- Ba3HfTi2O9 (Amm2), +2% uniaxial strain along [001], other dimensions held: rSCAN (remark: doubtful) hole mass (harmonic mean over directions) 1.673 m_e
- Sr2HfTiO6 (P4/mmm), +3% biaxial strain in the (110) plane: PBE (remark: doubtful) hole mass (harmonic mean over directions) 1.392 m_e
- Pb2TiSnO6 (Pmm2): r²SCAN hole mass (harmonic mean over directions) 0.594 m_e
- ScTaPd2Si2 (R3m): PBE (remark: doubtful) hole mass (harmonic mean over directions) 0.835 m_e
- AuSbV2O7 (C2), +3% biaxial strain in the (001) plane: PBEsol (remark: doubtful) hole mass (harmonic mean over directions) 1.803 m_e
- CdBe3S3Se (P3m1): PBEsol hole mass (harmonic mean over directions) 0.692 m_e, shear modulus (Hill average) 40.41 GPa, Young's modulus (Hill average) 103.4 GPa, elastic constant C11 127.6 GPa, elastic constant C12 47.74 GPa
- SnGe3Si2N8 (Pm), -0.75% uniaxial strain along [100]: PBE hole mass (harmonic mean over directions) 1.920 m_e, energy relative to the unstrained cell 0.516 meV/atom, uniaxial stress, positive in tension -1.406 GPa
- LaAlO3 (Imma), at 1.5 GPa: PBEsol (remark: doubtful) hole mass (harmonic mean over directions) 1.528 m_e
- Al4Sb3P (P-43m), +2% uniaxial strain along [111]: PBE+D3 hole mass (harmonic mean over directions) 0.194 m_e, energy relative to the unstrained cell 3.159 meV/atom, uniaxial stress, positive in tension 2.031 GPa
- Hf2ZrTiO8 (Pmm2), at 3 GPa: SCAN hole mass (harmonic mean over directions) 1.603 m_e
- Sc2GeSb2Se7 (P-3m1): rev-vdW-DF2 hole mass (harmonic mean over directions) 0.652 m_e
- Ge2SSe (Pmn2_1), -1.5% biaxial strain in the (010) plane, other dimensions held: rev-vdW-DF2 hole mass (harmonic mean over directions) 0.251 m_e
- HfSiO4 (Cmmm), +3% shear strain between [010] and [100]: SCAN hole mass (harmonic mean over directions) 1.711 m_e, energy relative to the unstrained cell 2.192 meV/atom, shear stress 2.338 GPa
- ScYGa2N4 (R3m): optB88-vdW hole mass (harmonic mean over directions) 0.490 m_e
- LuNbO4 (P2_1): PBEsol (remark: doubtful) hole mass (harmonic mean over directions) 2.138 m_e
- BiTaC2 (P6_3mc): PBE hole mass (harmonic mean over directions) 0.472 m_e
- SnPtS4 (P2/m): PBE+D3(BJ) hole mass (harmonic mean over directions) 0.496 m_e, shear modulus (Hill average) 30.13 GPa, Young's modulus (Hill average) 73.88 GPa, Poisson's ratio (Hill average) 0.226
- GeSiO4 (Cmmm), +0.8% uniaxial strain along [100]: PBEsol hole mass (harmonic mean over directions) 1.263 m_e, energy relative to the unstrained cell 0.706 meV/atom, uniaxial stress, positive in tension 3.798 GPa
- In2SeS, 2D sheet: WC hole mass (harmonic mean over directions) 4.380 m_e
- Cu4InGa3O8 (P-3m1): PBEsol (remark: doubtful) hole mass (harmonic mean over directions) 3.175 m_e
- Pb2ZrHfO6 (R3m): PBE (remark: doubtful) hole mass (harmonic mean over directions) 0.933 m_e
- Na4Br3Cl (Pm-3m), +2% biaxial strain in the (001) plane: optB88-vdW hole mass (harmonic mean over directions) 1.106 m_e, energy relative to the unstrained cell 3.378 meV/atom, mean in-plane stress, positive in tension 0.993 GPa
- InGaS2 (R3m): r²SCAN+D3(BJ) hole mass (harmonic mean over directions) 0.351 m_e
- BiSbSe2Te (R3m): PBEsol hole mass (harmonic mean over directions) 0.196 m_e